First-principles data

| Formula | System | Theory | Remark | Distance of closest approach (at 1000 eV) [Å] | Distance of closest approach (at 3000 eV) [Å] |
|---|---|---|---|---|---|
| free pair of neutral neon and tellurium atoms | energies in the center-of-mass system, collision at zero impact parameter, lowest state found | scalar-relativistic LDA | not checked against measurements | 0.501 | 0.3327 |